{"compound": "ordered Cd0.75Hg0.25O", "space_group": "P2/m, #10", "method": "rVV10", "average distance d_avg from Hg to the 2 nearest atoms [Å]": 2.400, "average distance d_avg from Cd to the 2 nearest atoms [Å]": 2.386}